First-principles data

Task: estimate the SevenNet-0 (machine-learned potential) result for the (11-20) surface of CoPd3 (space group R-3m) (5.4 Å film).
Answer: E_surf 1.61 J m-2

Q: What does HISS give for a silver dopant on a palladium site (next to 8 Pd, 2 Pt and 2 Rh) in tetragonal RhPtPd6 (space group No. 123) (1-in-24 replacement)?
A: The density of states N(E) averaged over approximately EF ± 0.4 eV is 0.869 states/eV per atom.

Task: estimate the HSE06 result for a neutral antimony antisite on the phosphorus site (site 2 of 3) in monoclinic Ga7P3As2Sb2 (space group No. 8) (simulation box of 42 atoms).
Answer: calculated maximum gap around the Fermi energy 0.274 eV and calculated occupied-unoccupied gap 0.274 eV

Task: estimate the HISS result for the (100) facet of tetragonal HfPd4In3 (space group No. 139) (slab thickness = 11.6 Å).
Answer: WF 4.58 eV

Task: estimate the r2SCAN+SOC result for an arsenic dopant on a niobium site (8-fold site) in gamma-Nb5Si3 (1-in-20 replacement).
Answer: substitution energy E_sub 2.70 eV

Q: What does rVV10 give for a sheet of NbWS2Se2 (space group C2/m) (2 layers)?
A: The density of states N(E) averaged over approximately EF ± 0.2 eV is 0.559 states/eV per atom.

Task: estimate the r2SCAN+SOC result for the (100) facet of tetragonal SrZn2Ge2 (space group No. 129) (slab thickness = 4.3 Å) (remark: doubtful).
Answer: density of states N(E) averaged over approximately EF ± 0.2 eV 0.500 states/eV per atom

Q: What does HSE06 give for the (11-20) facet of rhombohedral BaNi3 (space group No. 166) (slab thickness = 12.2 Å) (remark: doubtful: it includes the strain energy of another functional's geometry)?
A: The E_surf is 1.09 J m-2.